Compound, Case, Method, Remark, Formation energy at the electrode's Fermi level (against fcc Al and N2 molecules) [eV]
Al occupying one N site in a stack of orthorhombic-phase Hf0.5Zr0.5O2 between (111)-oriented TiN electrodes, "electrode termination layer at interface 1, number of Ti neighbours = 6, sheet density 6.3×10¹³/cm²", r²SCAN, one site in one model; the defect moves or rebonds away from this site; includes another atom's leaving its site; includes a wider rearrangement of the stack; far spins add noise; not checked against measurements, 5.77